First-principles data

Compound, Symmetry, Case, Functional, Formation energy [eV per atom], measured
RbNaCoMnSe3, C2, -, r2SCAN meta-GGA, -0.96, -
CoPtGa2O6, Ibca, -, r2SCAN+U, -1.56, -
Cu5AlO4, R-3m, -, r2SCAN meta-GGA, -1.14, -
La2CuScS5, Cmc2_1, ISPIN = 1, r2SCAN+rVV10, -2.10, -
InC, Immm, -, r2SCAN+rVV10, 0.81, -
Ni2OsO4, I4_1/amd, -, r2SCAN+U, -0.94, -
Sn2WO4, Pnc2, -, r2SCAN+rVV10, -1.74, -
YRhTiO5, P4/nmm, -, r2SCAN meta-GGA, -2.48, -
Ni2InGaO5, P-1, -, r2SCAN+U, -1.63, -
MnSi2Bi, P4/mmm, -, r2SCAN+rVV10, -0.14, -
Mg4TaN4, C2/m, -, r2SCAN meta-GGA, -1.07, -
LiAlHO, P6_3/mmc, -, r2SCAN+rVV10, -1.41, -
Cr4B, Cmcm, -, r2SCAN meta-GGA, -0.01, -
Sc2NbO5, Pmmn, -, r2SCAN meta-GGA, -3.27, -
Mo3BN5, Pbam, -, r2SCAN meta-GGA, -0.53, -
PdIn2Se4, C2/c, -, r2SCAN+rVV10, -0.54, -
RbTlFeCrVO5(PO4), C2/m, -, r2SCAN+U, -2.20, -
In2WO3, P-1, -, r2SCAN meta-GGA, -1.54, -
Mn3InAl5, P4/nmm, -, r2SCAN meta-GGA, -0.21, -
ZrTiGe2N5, P2/c, -, r2SCAN meta-GGA, -0.91, -
Mg4V3O7, R-3, -, HSE06 hybrid DFT, -2.67, -
Ti6CuGa, P4/mmm, -, r2SCAN meta-GGA, -0.14, -
CrRu3Si3, Pnma, -, r2SCAN meta-GGA, -0.55, -
beta-Ge3N4, P63/m, -, r2SCAN meta-GGA, -0.16, Ge3N4 (phase not stated): formation enthalpy -67 kJ/mol (298 K)